{"compound": "trigonal AgGaP2Se6", "space_group": "P-31c", "method": "HSE06+D3", "calculated bandgap energy [eV]": 1.38, "experimental value": "AgGaP2Se6 (α, orthorhombic, Pbca): band gap 2.6 eV"}